DFT results

InScN₂ (R3m, No. 160) by PBE -> mean atomic volume 15.2 Å3/atom
AgAlS₂ (silver aluminium sulfide) (P3m1, No. 156), +1.5% uniaxial strain parallel to [0001] by GW (G₀W₀@PBE) -> computed energy band gap 2.66 eV [experiment: unstrained AgAlS2 (chalcopyrite, I-42d): band gap = 3.13 eV]